Calculated properties

* short-circuited Ru(0001)/ZrO<sub>2</sub>(111)/Ru(0001) capacitor with a polar Pca2_1 film, 6 cation planes thick, hcp Ru strained to fit the film, abrupt single-domain model, polarization counted from cubic fluorite, with 1/2 O removed for each outermost cation at its top interface, polarized toward the top interface: RPBE on r2SCAN+rVV10 geometries (remark: not checked against measurements; includes any change in the interface's reconstruction) reduction energy of the stoichiometric interface (relative to O<sub>2</sub> at 0 K, uncorrected) 3.02 eV per O removed